First-principles data

Q: What does r2SCAN+rVV10 give for amorphous 93HfO2·7GeO2 (remark: a learned potential made the glass)?
A: The harmonic specific heat at 100 K is 0.118 J/g·K, the harmonic specific heat at 150 K is 0.175 J/g·K, the harmonic specific heat at 200 K is 0.219 J/g·K, the harmonic specific heat at 250 K is 0.253 J/g·K, the harmonic specific heat at 300 K is 0.278 J/g·K and the harmonic specific heat at 400 K is 0.310 J/g·K.

Task: estimate the r2SCAN+rVV10 result for amorphous 82.3SnO2·13.5WO3·4.2Ga2O3 (remark: a learned potential made the glass).
Answer: harmonic specific heat at 100 K 0.156 J/g·K, harmonic specific heat at 150 K 0.230 J/g·K, harmonic specific heat at 200 K 0.289 J/g·K, harmonic specific heat at 250 K 0.333 J/g·K, harmonic specific heat at 300 K 0.366 J/g·K and harmonic specific heat at 400 K 0.410 J/g·K

Task: estimate the r2SCAN+rVV10 result for amorphous 85SiO2·15SrO (remark: a learned potential made the glass).
Answer: harmonic specific heat at 500 K 0.849 J/g·K and harmonic specific heat at 600 K 0.902 J/g·K

Q: What does r2SCAN+rVV10 give for a-As28Se72 (remark: a learned potential made the glass)?
A: The harmonic specific heat at 100 K is 0.227 J/g·K, the harmonic specific heat at 150 K is 0.268 J/g·K, the harmonic specific heat at 200 K is 0.288 J/g·K, the harmonic specific heat at 250 K is 0.299 J/g·K, the harmonic specific heat at 300 K is 0.305 J/g·K and the harmonic specific heat at 400 K is 0.312 J/g·K.

Task: estimate the r2SCAN+rVV10 result for a-Si66.6N33.2H0.2 (2.9 g/cm3) (remark: a learned potential made the glass).
Answer: harmonic specific heat at 100 K 0.228 J/g·K, harmonic specific heat at 150 K 0.386 J/g·K, harmonic specific heat at 200 K 0.517 J/g·K, harmonic specific heat at 250 K 0.621 J/g·K, harmonic specific heat at 300 K 0.703 J/g·K and harmonic specific heat at 400 K 0.818 J/g·K

Q: What does r2SCAN+rVV10 give for a-Ge21Te50Se29 (remark: a learned potential made the glass)?
A: The harmonic specific heat at 500 K is 0.241 J/g·K and the harmonic specific heat at 600 K is 0.242 J/g·K.

Task: estimate the DFT (r2SCAN) result for Co66B10P24 amorphous alloy (remark: a learned potential made the glass).
Answer: harmonic specific heat at 100 K 0.223 J/g·K, harmonic specific heat at 150 K 0.325 J/g·K, harmonic specific heat at 200 K 0.388 J/g·K, harmonic specific heat at 250 K 0.427 J/g·K, harmonic specific heat at 300 K 0.452 J/g·K and harmonic specific heat at 400 K 0.481 J/g·K

Q: What does r2SCAN+rVV10 give for a-Si0.66Ca0.34O1.492N0.112 (remark: a learned potential made the glass)?
A: The harmonic specific heat at 100 K is 0.282 J/g·K, the harmonic specific heat at 150 K is 0.433 J/g·K, the harmonic specific heat at 200 K is 0.553 J/g·K, the harmonic specific heat at 250 K is 0.650 J/g·K, the harmonic specific heat at 300 K is 0.728 J/g·K and the harmonic specific heat at 400 K is 0.845 J/g·K.

Task: estimate the r2SCAN+rVV10 result for amorphous 43.9Bi2O3·44.6ZrO2·11.5BaO (remark: a learned potential made the glass; the cells have voids).
Answer: harmonic specific heat at 100 K 0.144 J/g·K, harmonic specific heat at 150 K 0.196 J/g·K, harmonic specific heat at 200 K 0.233 J/g·K, harmonic specific heat at 250 K 0.260 J/g·K, harmonic specific heat at 300 K 0.278 J/g·K and harmonic specific heat at 400 K 0.301 J/g·K

Task: estimate the r2SCAN+rVV10 result for amorphous Si95Al5 oxynitride with 95% N (remark: a learned potential made the glass).
Answer: harmonic specific heat at 500 K 0.956 J/g·K and harmonic specific heat at 600 K 1.03 J/g·K

Q: What does DFT (r2SCAN) give for amorphous Ni50Mo32W18 (remark: a learned potential made the glass; some cells are partly ordered)?
A: The harmonic specific heat at 100 K is 0.162 J/g·K, the harmonic specific heat at 150 K is 0.209 J/g·K, the harmonic specific heat at 200 K is 0.231 J/g·K, the harmonic specific heat at 250 K is 0.243 J/g·K, the harmonic specific heat at 300 K is 0.250 J/g·K and the harmonic specific heat at 400 K is 0.258 J/g·K.

Q: What does r2SCAN+rVV10 give for a-Si39C61 (2.719 g/cm3) (remark: a learned potential made the glass)?
A: The harmonic specific heat at 500 K is 1.06 J/g·K and the harmonic specific heat at 600 K is 1.13 J/g·K.

Task: estimate the r2SCAN+rVV10 result for amorphous Si70C13H12N5 at 2.350 g/cm³ (remark: a learned potential made the glass).
Answer: harmonic specific heat at 100 K 0.263 J/g·K, harmonic specific heat at 150 K 0.437 J/g·K, harmonic specific heat at 200 K 0.579 J/g·K, harmonic specific heat at 250 K 0.687 J/g·K, harmonic specific heat at 300 K 0.769 J/g·K and harmonic specific heat at 400 K 0.877 J/g·K

Task: estimate the r2SCAN+rVV10 result for a-Si57C43 (2.589 g/cm3) (remark: a learned potential made the glass).
Answer: harmonic specific heat at 500 K 0.981 J/g·K and harmonic specific heat at 600 K 1.03 J/g·K

Q: What does DFT (r2SCAN) give for Fe55Y20Si12B13 amorphous alloy (remark: a learned potential made the glass)?
A: The harmonic specific heat at 500 K is 0.450 J/g·K and the harmonic specific heat at 600 K is 0.456 J/g·K.

Task: estimate the DFT (r2SCAN) result for Co66Ti12B22 amorphous alloy (remark: a learned potential made the glass).
Answer: harmonic specific heat at 500 K 0.497 J/g·K and harmonic specific heat at 600 K 0.506 J/g·K

Q: What does DFT (r2SCAN) give for Ni54Ti27Hf19 amorphous alloy (remark: a learned potential made the glass)?
A: The harmonic specific heat at 100 K is 0.198 J/g·K, the harmonic specific heat at 150 K is 0.252 J/g·K, the harmonic specific heat at 200 K is 0.277 J/g·K, the harmonic specific heat at 250 K is 0.290 J/g·K, the harmonic specific heat at 300 K is 0.298 J/g·K and the harmonic specific heat at 400 K is 0.306 J/g·K.

Task: estimate the DFT (r2SCAN) result for amorphous Co78Si11Zr11 (remark: a learned potential made the glass).
Answer: harmonic specific heat at 500 K 0.409 J/g·K and harmonic specific heat at 600 K 0.413 J/g·K

Task: estimate the DFT (r2SCAN) result for Ta50Ir50 amorphous alloy (remark: a learned potential made the glass; some cells are partly ordered).
Answer: harmonic specific heat at 500 K 0.132 J/g·K and harmonic specific heat at 600 K 0.133 J/g·K

Task: estimate the r2SCAN+rVV10 result for amorphous 81SiO2·16.1Nb2O5·3La2O3 (remark: a learned potential made the glass; the cells have voids).
Answer: harmonic specific heat at 500 K 0.745 J/g·K and harmonic specific heat at 600 K 0.788 J/g·K

Q: What does r2SCAN+rVV10 give for amorphous 82ZnO·9.3In2O3·8.7SnO2 (remark: a learned potential made the glass)?
A: The harmonic specific heat at 500 K is 0.512 J/g·K and the harmonic specific heat at 600 K is 0.525 J/g·K.

Q: What does DFT (r2SCAN) give for Fe69Zr19Sc12 amorphous alloy (remark: a learned potential made the glass)?
A: The harmonic specific heat at 500 K is 0.398 J/g·K and the harmonic specific heat at 600 K is 0.401 J/g·K.

Task: estimate the r2SCAN+rVV10 result for a-Hf0.95Si0.05O0.8N0.8 (remark: a learned potential made the glass).
Answer: harmonic specific heat at 100 K 0.108 J/g·K, harmonic specific heat at 150 K 0.157 J/g·K, harmonic specific heat at 200 K 0.196 J/g·K, harmonic specific heat at 250 K 0.226 J/g·K, harmonic specific heat at 300 K 0.248 J/g·K and harmonic specific heat at 400 K 0.278 J/g·K

Task: estimate the r2SCAN+rVV10 result for amorphous 65.9SnO2·13.6In2O3·20.5MgO (remark: a learned potential made the glass).
Answer: harmonic specific heat at 100 K 0.163 J/g·K, harmonic specific heat at 150 K 0.248 J/g·K, harmonic specific heat at 200 K 0.315 J/g·K, harmonic specific heat at 250 K 0.365 J/g·K, harmonic specific heat at 300 K 0.401 J/g·K and harmonic specific heat at 400 K 0.446 J/g·K